DFT (r2SCAN) predicts that interstitial C paired with Ni substituting for Mo in molybdenum (space group Im-3m) (1.83 Å pair in a 108-site cell, 4 host atoms common to both first shells, C–Mo coordination number 5) (remark: not checked against measurements; the interaction reaches far, so further shells and periodic images may matter) has a binding energy of the complex (positive if association is favoured) of 1.166 eV.

r2SCAN+rVV10 gives single Mo adatom on a free-standing pristine 1T-PtS2 monolayer (remark: this method missed its lab check; at its deepest site the atom has taken the place of one Pt, which it pushed off) a binding energy at the most stable site, relative to the free atom (positive = bound) of 4.12 eV and a lowest-energy-site energy with respect to bulk molybdenum of 1.88 eV.

rev-vdW-DF2 on r2SCAN+rVV10 geometries predicts that single Cd adatom on a free-standing pristine 1T-TiS2 monolayer (remark: the same calculation in r2SCAN+rVV10 missed its lab check) has a binding energy at the most stable site, relative to the free atom (positive = bound) of 0.31 eV and an energy of the transition state for crossing the sheet, with the free atom as zero of 2.82 eV.

DFT (r2SCAN) gives the defect pair formed by two off-centre C-on-Ni substitutionals in nickel monosilicide (space group Pnma) (MnP type structure, 96-site supercell, 2.78 Å apart, on lattice sites 2.65 Å apart, sharing no host neighbours, one C beside 3 Si and 1 Ni, one C beside 4 Si) (remark: not checked against measurements; may include binding to the vacancy beside C; the interaction reaches far, so further shells and periodic images may matter) a binding energy of the complex (positive if association is favoured) of 0.823 eV.

r2SCAN+rVV10 predicts that one O atom on free-standing graphene with a divacancy whose 4 rim atoms each carry one H (remark: barely checked against measurements; a lower state that displaces an atom of the sheet isn't counted) has a binding energy at the most stable site (relative to the free atom, positive if bound) of 2.76 eV, an E(adsorbed) − E(sheet) − ½E(O2), deepest site of 0.05 eV and a ΔE vs a pristine-sheet adatom (deepest site) of -0.97 eV.

RPBE on r2SCAN+rVV10 geometries gives a lone Pd atom on unsupported monolayer 1H-MoS2 with one S vacancy on the upper face, under 6% in-plane biaxial tension (remark: the same calculation in r2SCAN+rVV10 missed its lab check) a binding energy at the most stable site, relative to the free atom (positive = bound) of 3.89 eV, an energy of the transition state for crossing the sheet, with the free atom as zero of -1.25 eV, a ΔE at the most stable site, relative to an adatom on the defect-free sheet of -2.02 eV and an energy of the penetration transition state referenced to the adatom on the pristine sheet of 0.62 eV.

PBEsol on rescaled r2SCAN geometries predicts that the Ni_Cu–S_Cu defect pair in copper (space group Fm-3m) (108-atom host supercell) (remark: the same calculation in r2SCAN missed its lab check on indium's pairs in Cu and Ag) has a binding energy Eb in the most energetically favorable arrangement identified (positive values indicate attraction) of 0.121 eV.

rev-vdW-DF2 on r2SCAN+rVV10 geometries gives one Pb atom on free-standing graphene bearing a double vacancy with 4 rim substitutions alternating between N and O (remark: the same calculation in r2SCAN+rVV10 missed its lab check) a binding energy at the most stable site, relative to the free atom (positive = bound) of 2.22 eV, an energy of the transition state for crossing the sheet, with the free atom as zero of 0.36 eV, a ΔE at the most stable site, relative to an adatom on the defect-free sheet of -1.75 eV and an energy of the penetration transition state referenced to the adatom on the pristine sheet of 0.83 eV.

rev-vdW-DF2 on r2SCAN+rVV10 geometries gives a single Sr adatom on suspended single-layer 1H-MoS2 in which one vertical S pair is replaced by O (remark: the same calculation in r2SCAN+rVV10 missed its lab check; may not be converged) a binding energy at the most stable site, relative to the free atom (positive = bound) of 1.98 eV, an energy of the transition state for crossing the sheet, with the free atom as zero of 4.98 eV, a ΔE at the most stable site, relative to an adatom on the defect-free sheet of -0.68 eV and an energy of the penetration transition state referenced to the adatom on the pristine sheet of 6.28 eV.

rev-vdW-DF2 on r2SCAN+rVV10 geometries gives one In atom on free-standing graphene with a single C vacancy, at 4% biaxial tension (remark: the same calculation in r2SCAN+rVV10 missed its lab check) a binding energy at the most stable site, relative to the free atom (positive = bound) of 3.03 eV, an energy of the transition state for crossing the sheet, with the free atom as zero of -1.46 eV, a ΔE at the most stable site, relative to an adatom on the defect-free sheet of -1.75 eV and an energy of the penetration transition state referenced to the adatom on the pristine sheet of -0.18 eV.

r2SCAN+rVV10 gives one Nb adatom on free-standing 1L 1H-MoS2 with one substitutional Re (Re_Mo) (remark: this method missed its lab check; a lower state that displaces an atom of the sheet isn't counted) a binding energy at the most stable site, relative to the free atom (positive = bound) of 4.66 eV, a lowest-energy-site energy with respect to bulk niobium of 2.10 eV and a ΔE at the most stable site, relative to an adatom on the defect-free sheet of -2.00 eV.

PBEsol on rescaled r2SCAN geometries gives the Cu-N pair (Cu on Ru's site and interstitial N) in Ru (space group P63/mmc) (96-site supercell) (remark: not checked against measurements) a binding energy Eb in the most energetically favorable arrangement identified (positive values indicate attraction) of 0.297 eV.

rev-vdW-DF2 on r2SCAN+rVV10 geometries predicts that single Y adatom on a free-standing pristine 1T-PtS2 monolayer (remark: the same calculation in r2SCAN+rVV10 missed its lab check; at its deepest site the atom has taken the place of one Pt, which it pushed off) has a binding energy at the most stable site, relative to the free atom (positive = bound) of 6.01 eV.

DFT (r2SCAN) predicts that the Cu-O pair (Cu on Ru's site and interstitial O) in RuAl (space group Pm-3m) (CsCl type structure, 108-site supercell, 4.71 Å apart, sharing no host neighbours, O beside 2 Al and 3 Ru) (remark: not checked against measurements; the interaction reaches far, so further shells and periodic images may matter) has a binding energy of the complex (positive if association is favoured) of -0.077 eV.

RPBE on rescaled r2SCAN geometries predicts that the Cu-O pair (Cu on Ni's site and O off-centre on a vacant Ni site) in NiAl (space group Pm-3m) (CsCl type structure, 108-site supercell, 2.06 Å apart, on lattice sites 2.86 Å apart, sharing 4 host neighbours, O beside 4 Al) (remark: not checked against measurements; may include binding to the vacancy beside O) has a binding energy of the complex (positive if association is favoured) of 0.039 eV.

RPBE on r2SCAN+rVV10 geometries predicts that single Ga adatom on a free-standing pristine 1T-SnS2 monolayer (remark: the same calculation in r2SCAN+rVV10 missed its lab check; a lower state that displaces an atom of the sheet isn't counted) has a binding energy at the most stable site, relative to the free atom (positive = bound) of 1.85 eV.

RPBE on rescaled r2SCAN geometries predicts that the In_Ag–Mn_Ag defect pair in elemental silver (space group Fm-3m) (108-atom host supercell) (remark: the same calculation in r2SCAN missed its lab check on indium's pairs in Cu and Ag) has a binding energy Eb in the most energetically favorable arrangement identified (positive values indicate attraction) of 0.015 eV.

RPBE on r2SCAN+rVV10 geometries gives one Hf adatom on free-standing 1L 1H-MoS2 with one substitutional Re (Re_Mo) (remark: the same calculation in r2SCAN+rVV10 missed its lab check; a lower state that displaces an atom of the sheet isn't counted) a binding energy at the most stable site, relative to the free atom (positive = bound) of 3.59 eV and a ΔE at the most stable site, relative to an adatom on the defect-free sheet of -1.66 eV.

rev-vdW-DF2 on r2SCAN+rVV10 geometries gives a single B atom on free-standing monolayer 1H-WS2 with two S vacancies, one per face, as close together as possible (remark: barely checked against measurements) a binding energy at the most stable site (relative to the free atom, positive if bound) of 5.24 eV and a ΔE vs a pristine-sheet adatom (deepest site) of -3.20 eV.

r2SCAN+rVV10 predicts that lone strontium adatom on suspended monolayer graphene with a subnanometre one-ring pore (six C atoms removed) whose 6 edge atoms are each capped by one fluorine atom (remark: this method missed its lab check; a lower state that displaces an atom of the sheet isn't counted) has a binding energy at the most stable site, relative to the free atom (positive = bound) of 1.77 eV, a lowest-energy-site energy with respect to bulk strontium of 0.21 eV and a ΔE at the most stable site, relative to an adatom on the defect-free sheet of -0.52 eV.